Computed values

When Na2NiO2 (Cmc2_1) is calculated with r²SCAN (remark: doubtful: it includes the strain energy of another functional's geometry), the formation energy is -1.42 eV/atom.